{"compound": "GaP", "space_group": "I4̄m2, #119", "system": "Sn-on-Ga substitution (SnGa), 25% Sn-doped, under +2.4% (001) epitaxial strain", "method": "DFT-LDA", "calculated maximum bandgap in the neighbourhood of the Fermi energy [eV]": 0.914, "calculated E_LUMO − E_HOMO [eV]": 0.000, "experimental value": "undoped GaP (phase not stated): band gap = 2.26 eV (near room temperature)"}